crystal & space group & system & method & remark & result \\
\hline
TaRh2 & I41/amd & - & PET-OMat-S (machine-learned potential) & - & volume 15.2 A^3/atom \\
LiYB4H16 & P-42m & neutral F interstitial, 44-atom cell & rev-vdW-DF2 & - & total spin moment per cell 0.988 μB; largest on-site spin moment 0.049 μB \\
Zr5C4N & C2/m & neutral C-site vacancy (site 2 of 2), supercell size: 30 atoms & PBEsol & doubtful: it relaxed to a cell whose proportions differ from the given one's by over 8% & density of states within about 0.4 eV of the Fermi energy 0.230 states/eV per atom \\
Ni2Si & P-62m & As-for-Si substitution (11-fold site), 1 out of 9 & r2SCAN+rVV10 & doubtful: the average over energy may be far from the value at the Fermi level itself, and can even change the other way & density of states within about 0.4 eV of the Fermi energy 0.316 states/eV per atom \\
Rb2TiF5 & Immm & (010) surface, 6.3 Å film & HSEsol & - & calculated E_gap 1.68 eV \\
Mn7As4 & P-6m2 & - & PET-OMat-S (machine-learned potential) & - & compression modulus 107 GPa \\
RuZnCd5 & Immm & - & PBEsol & - & polycrystalline shear wave velocity 2.062 km/s; θ_D^el 256.8 K \\
Y2GaTe & Cmcm & (001) surface plane, 10.3 Å thin film & r²SCAN & - & E_vac − E_F 3.03 eV \\
Hf4Nb2C3N3 & P2/m & - & r²SCAN & - & lattice constant a 5.573 angstrom; b-axis length 3.214 angstrom; lattice constant c 7.831 angstrom \\
CdZn4S5 & Imm2 & (100) surface, 3.8 Å film & HSE06 & - & ionization potential (IP) 6.79 eV \\
FeIrMnAl & F-43m & - & r²SCAN & - & net magnetization 1.74 μB/atom \\
Cr & Im-3m & Co substituting for Cr, 12.5% Co & PBEsol & doubtful & density of states within about 0.4 eV of the Fermi energy 0.756 states/eV per atom; DOS spin polarization near E_F 20.10 %; total spin moment per cell 2.674 μB; largest on-site spin moment 1.112 μB \\